CsSnS3 (P-1) was studied in SevenNet-l3i5+D3(BJ) (machine-learned potential) (remark: doubtful: it relaxed to a cell whose proportions differ from the given one's by over 8%), where its V/N equals 31.5 Å³ per atom.
Pb3Sn2S5 (C2/m, #12) was studied in DFT (r2SCAN), where its V/N equals 25.8 Å³ per atom.
Nb2MoAl (Ama2, #40) was studied in DFT (r2SCAN), where its V/N equals 16.6 Å³ per atom.
Within DFT (r2SCAN), ordered LaCuAl0.5Ga2.5 (Amm2, #38) is found to have a V/N of 19.2 Å³ per atom.
Hf2ZrO (Pnna) was studied in DFT-PBEsol, where its V/N equals 17.1 Å³ per atom.
Ga2B3P5 (Cm) was studied in DFT (LDA), where its V/N equals 14.4 Å³ per atom.
ordered Ba2SrAl0.5Ga0.5O (I4/mmm, #139) was studied in SevenNet-l3i5 (machine-learned potential), where its V/N equals 31.8 Å³ per atom.
Within DFT-PBEsol, ordered RbAlSe0.5S1.5 (P1, #1) is found to have a V/N of 28.6 Å³ per atom.
Within PET-OMat-S (machine-learned potential), triiron aluminide (Immm, #71) is found to have a V/N of 11.7 Å³ per atom.
Within DFT (r2SCAN), ordered Cd0.25Hg0.75Se0.75S0.25 (R3m, #160) is found to have a V/N of 28.6 Å³ per atom.
K2SiAsP (Ima2, #46) was studied in vdW-DF3-opt1, where its V/N equals 27.4 Å³ per atom.
Within PET-OMat-S+D3(BJ) (machine-learned potential), HgHI (P1, #1) is found to have a V/N of 29.7 Å³ per atom.